First-principles data

initially bare rutile GeO2(110), after replacing 0.9 O per nm² by S, 1.07 nm² cell by r²SCAN+rVV10 (remark: from a provisional projection; sensitive to the slab's thickness) => average ICOHP of the S-Ge bonds for added S coordinated to 2 Ge -6.37 eV, average covalent bond order ICOBI between S and Ge for newly added S bonded to 2 Ge 0.85